| formula | system | functional | remark | Fermi-level-independent charge state in the band gap of amorphous InGaZn₄O₇ [e] |
|---|---|---|---|---|
| In_Hf near the a-HfO₂/a-InGaZn₄O₇ interface | d = 5.8 Å from interface 1 into a-HfO₂, local coordination 7 × O | HSE | one site in one model; shallow levels aren't counted | -1 |
| H_i near the a-Al₂O₃/a-InGaZn₄O₇ interface | host a-InGaZn₄O₇, depth from interface 2: 1.7 Å, bonded neighbors: 1 O at q = +1, 2 Zn at q = -1 | HISS | one site in one model; shallow levels aren't counted; its depth differs with its charge | 1 |